formula; space group; functional; result; lab value
AgFeS2; P-4m2; DFT-r2SCAN; "density 4.55 g/cm³; cohesive energy 3.78 eV/atom"; AgFeS2 (chalcopyrite, I-42d): density 4.53 g/cm³
ordered NbI2.5Cl0.5; No. 2; r2SCAN+rVV10; "density 5.58 g/cm³; energy above competing phases 16 meV/atom; cohesive energy 3.55 eV/atom"; -
Be3MoN3; No. 194; DFT-r2SCAN; "density 5.11 g/cm³; cohesive energy 5.41 eV/atom; states at Fermi level 0.17 per eV per atom"; -
Hf4NiSi4; No. 12; DFT-r2SCAN; "density 10.14 g/cm³; energy above competing phases 2 meV/atom; cohesive energy 6.30 eV/atom; states at Fermi level 0.33 per eV per atom"; -
RbMn2P2H; No. 12; DFT-r2SCAN; "density 3.69 g/cm³; energy above competing phases 8 meV/atom; cohesive energy 3.30 eV/atom"; -
NaPd2P2; No. 139; DFT-r2SCAN; "density 6.11 g/cm³; energy above competing phases -29 meV/atom; cohesive energy 3.79 eV/atom; states at Fermi level 0.43 per eV per atom"; -
K2NaAlN2; No. 72; DFT-r2SCAN; "density 2.70 g/cm³; energy above competing phases 192 meV/atom; cohesive energy 3.05 eV/atom"; -
LiInF4; No. 60; DFT-r2SCAN; "density 4.75 g/cm³; energy above competing phases -23 meV/atom; cohesive energy 4.20 eV/atom"; -
CaMgP2S6; P312; DFT-PBE; "density 1.97 g/cm³; energy above competing phases 23 meV/atom; cohesive energy 3.77 eV/atom"; -
MgCO3; Pnma; DFT-r2SCAN; "density 2.92 g/cm³; energy above competing phases 41 meV/atom; cohesive energy 5.74 eV/atom"; "MgCO3 (R-3c): cohesive energy 2707.7 kJ/mol (298.15 K, atomisation enthalpy at 298 K); MgCO3 (magnesite, R-3c): density 3 g/cm³"
ZrFe2SiB; No. 63; DFT-r2SCAN; "density 6.23 g/cm³; energy above competing phases 201 meV/atom; cohesive energy 5.59 eV/atom; states at Fermi level 0.39 per eV per atom"; -
K2NaScBr6; No. 225; r2SCAN+rVV10; "density 3.27 g/cm³; energy above competing phases 45 meV/atom; cohesive energy 3.52 eV/atom"; -
Rb5Sn2I3; C2; r2SCAN+rVV10; "density 3.59 g/cm³; energy above competing phases 39 meV/atom; cohesive energy 2.69 eV/atom"; -
RbNaTi2O5; Cm; r2SCAN+rVV10; "density 3.43 g/cm³; energy above competing phases 69 meV/atom; cohesive energy 5.78 eV/atom"; -
Hf3Ir2Pt13Sn2; No. 10; DFT-PBE; "density 18.65 g/cm³; energy above competing phases 27 meV/atom; cohesive energy 6.37 eV/atom; states at Fermi level 0.47 per eV per atom"; -
TiV2Si4Sb2; No. 63; DFT-PBE; "density 5.89 g/cm³; energy above competing phases 74 meV/atom; cohesive energy 4.79 eV/atom; states at Fermi level 0.26 per eV per atom"; -
SrCu2O2; No. 141; r2SCAN+rVV10; "density 5.71 g/cm³; energy above competing phases 41 meV/atom; cohesive energy 4.73 eV/atom"; density 5.54 g/cm³ (single crystal, X-ray density, X-ray diffraction)
Cs4Ba3Mg10P10; No. 139; LAK; "density 3.46 g/cm³; energy above competing phases 34 meV/atom"; -
Sc2BeSi2; No. 127; DFT-r2SCAN; "density 3.17 g/cm³; cohesive energy 4.84 eV/atom; states at Fermi level 0.24 per eV per atom"; -
BaGa2O4; No. 182; DFT-r2SCAN; "density 5.06 g/cm³; cohesive energy 5.11 eV/atom"; -
NaVN2; No. 166; DFT-r2SCAN; "density 4.16 g/cm³; cohesive energy 4.57 eV/atom"; -
Rb2AgCeF6; No. 225; r2SCAN+U; "density 4.35 g/cm³; energy above competing phases 158 meV/atom"; -
LiReO4; No. 215; DFT-PBE; "density 5.09 g/cm³; energy above competing phases 65 meV/atom; cohesive energy 5.53 eV/atom"; LiReO4 (P-1): density 4.81 g/cm³
K2Te7; R-3c; r2SCAN+rVV10; "density 4.87 g/cm³; energy above competing phases 57 meV/atom; cohesive energy 2.58 eV/atom"; -
Mg7V2O9; No. 162; DFT-PBE; "density 3.97 g/cm³; energy above competing phases 83 meV/atom; cohesive energy 5.19 eV/atom"; -
B3AsO6; No. 5; DFT-PBE; "density 0.92 g/cm³; cohesive energy 6.13 eV/atom"; -
V3CN; No. 1; DFT-r2SCAN; "density 6.00 g/cm³; energy above competing phases 28 meV/atom; cohesive energy 6.18 eV/atom; states at Fermi level 0.52 per eV per atom"; -
rutile NiF2; No. 136; DFT-r2SCAN; "density 4.84 g/cm³; cohesive energy 4.39 eV/atom"; density 4.7 g/cm³ (298 K), cohesive energy 4.26 eV per atom (heats of formation)
Sr3La2Sb3; No. 193; DFT-PBE; "density 5.33 g/cm³; energy above competing phases 45 meV/atom; cohesive energy 3.64 eV/atom; states at Fermi level 0.97 per eV per atom"; -
CsKSr2Cl6; Immm; DFT-r2SCAN; "density 2.71 g/cm³; energy above competing phases 27 meV/atom; cohesive energy 3.89 eV/atom"; -
Na2Ir(OH)6; No. 2; r2SCAN+rVV10; "density 4.24 g/cm³; energy above competing phases 21 meV/atom; cohesive energy 3.95 eV/atom"; -
Sr4ZnCrO4(CO3)2; No. 5; r2SCAN+U+rVV10; "density 4.68 g/cm³; energy above competing phases 83 meV/atom"; -